DFT results

rVV10 gives a sheet of CaMgSbI (R-3m) (1 layer) a cleavage energy Ecl of 0.24 J/m².
rVV10 predicts that a sheet of Hf2VTe6 (C2/m) (1 monolayer) has a cleavage energy Ecl of 0.39 J/m².
r²SCAN+D3(BJ) predicts that a sheet of HfZrSnS6 (R3) (layer count 2) has a cleavage energy Ecl of 0.32 J/m².
HSE06+D3 predicts that a sheet of TiS2 (P63mc) (3 layers) has a cleavage energy Ecl of 0.29 J/m².
rVV10 predicts that a sheet of BiSe2 (C2/m) (1 layer) has a cleavage energy Ecl of 0.51 J/m².
r²SCAN+rVV10 gives a sheet of CaMnCl4 (P2/m) (layer count 2) a cleavage energy Ecl of 0.18 J/m².
r²SCAN+rVV10 gives a sheet of TlBr (Cmcm) (1 layer) a cleavage energy Ecl of 0.36 J/m².
PET-MAD-S 1.6+D3(BJ) (machine-learned potential) gives a sheet of BiSb3Se4Te2 (Cm) (layer count 3) a cleavage energy Ecl of 0.33 J/m².
rVV10 gives a sheet of CaS2C2O6F6 (R-3) (1 layer) a cleavage energy Ecl of 0.13 J/m².
rVV10 predicts that a sheet of SnPt2S2Se4 (C2/m) (1 layer) has a cleavage energy Ecl of 0.45 J/m².
rVV10 gives a sheet of SbTeCl (P3m1) (1 monolayer) a cleavage energy Ecl of 0.38 J/m².
rVV10 predicts that a sheet of In3Ga3S2Te4 (Cm) (1 monolayer) has a cleavage energy Ecl of 0.32 J/m².
r²SCAN+D3(BJ) predicts that a sheet of YTeBr (Pmmn) (1 monolayer) has a cleavage energy Ecl of 0.21 J/m².
HSE06+D3 predicts that a sheet of tetragonal bismuth oxide bromide (P4/nmm) (layer count 2) has a cleavage energy Ecl of 0.23 J/m².
r²SCAN+D3(BJ) gives a sheet of Zr4TaS10 (C2/m) (2 layers) a cleavage energy Ecl of 0.39 J/m².
r²SCAN+D3(BJ) predicts that a sheet of NbSn2S4Se2 (C2/m) (layer count 2) has a cleavage energy Ecl of 0.32 J/m².
rVV10 gives a sheet of niobium ditelluride (P-6m2) (layer count 3) a cleavage energy Ecl of 0.56 J/m².
rVV10 predicts that a sheet of WMoS3Se (P2/m) (1 layer) has a cleavage energy Ecl of 0.46 J/m².
BEEF-vdW predicts that a sheet of ScSbSe3 (P2_1/m) (1 monolayer) has a cleavage energy Ecl of 0.19 J/m².
r²SCAN+D3(BJ) predicts that a sheet of HfSeH2 (R-3m) (layer count 3) has a cleavage energy Ecl of 0.42 J/m².
HSE06+D3 gives a sheet of Hf4ZrS8Te2 (C2/m) (layer count 2) a cleavage energy Ecl of 0.21 J/m².
r²SCAN+D3(BJ) gives a sheet of WMo3ReS10 (Cm) (1 layer) a cleavage energy Ecl of 0.45 J/m².
DFT-LDA gives a sheet of CaS2O6 (R3) (1 monolayer) a cleavage energy Ecl of 0.14 J/m².
r²SCAN+D3(BJ) gives a sheet of BiScTe3 (R3m) (1 monolayer) a cleavage energy Ecl of 0.36 J/m².